Simulation summary

[MACE-MPA-0 (machine-learned potential)] PdCuZnAl(1 1 0) (P4mm), thickness t = 12.9 Å: surface formation energy = 1.06 J/m2
[BLYP] YScC3N6 (Cm): enthalpy of formation = -0.91 eV per atom
[r2SCAN+rVV10] Ti2Ni (Fd-3m), Mo substituting for Ti (6-fold site), 1 in 16: substitution energy E_sub = 0.74 eV
[DFT-HSE06] NbRh₅, thin (100)-oriented layer, thickness of about 8 Å, with substitution of the outermost Nb by Hf: calculated energy band gap = 0.00 eV
[r2SCAN+SOC] YPt9Ga2 (P4/mmm), neutral Pt vacancy (site 4 of 4), 24-atom cell, from the pure elements (remark: doubtful: it includes the strain energy of another functional's geometry): E_f = 1.11 eV
[DFT-PBEsol] AgGa2AsSe2 (I-4m2), Sn substituting for Ga, 1 in 10 (remark: doubtful: the moment doesn't fit the electron count, so bands are partly filled on this k-mesh): calculated HOMO-LUMO gap = 0.000 eV
[DFT-r2SCAN] LiPoO2Br (P21/m), (001) surface, 14.4 Å film: surface formation energy = 0.83 J/m2
[TM] kesterite Cu₂ZnSnS₄, rhodium-on-tin substitution (RhSn), site fraction 1/4 (remark: doubtful): net spin magnetization integrated over the cell = 1 μB, maximum spin magnetic moment on a single atom = 0.549 μB
[r2SCAN+D3(BJ)] MgTe (R3̄m), cadmium-on-magnesium substitution (CdMg), site fraction 1/14: calculated largest energy gap near the Fermi level = 2.486 eV, calculated HOMO-LUMO gap = 2.486 eV [measured: undoped MgTe (zincblende, F-43m): band gap = 3.4 eV (direct, low temperature)]
[r2SCAN+D3(BJ)] HfTaNbTe₆ (Cm): V/N = 27.9 Å^3/atom
[DFT-PBEsol] RhPd₃Te₆ (R3), bromine-on-tellurium substitution (BrTe) (site 2 of 2), site fraction 1/18: substitution energy E_sub = -0.06 eV
[SOGGA] ZrPbO4 (I41/a), (110) surface, 3.7 Å film: calculated lowest direct bandgap = 1.141 eV